Simulation summary

| Compound | Space group | Case | Method | Remark | Result |
|---|---|---|---|---|---|
| FeNiB2 | Pmc21 | - | revTPSS | the magnetic order is undecided | largest atomic moment 0.47 μB; magnetisation 0.00 T; size of the spin polarisation at Fermi level 0.00 %; lead of parallel spins over the best other order -3 meV per magnetic atom |
| Se2Sn3Te | Pnma | temperature: 600, carriers: electrons, doping: 19 | AMSET, without screening, in r2SCAN with spin-orbit coupling | - | Seebeck coefficient with 10¹⁹ electrons per cm³ at 600 K by AMSET -370 μV/K |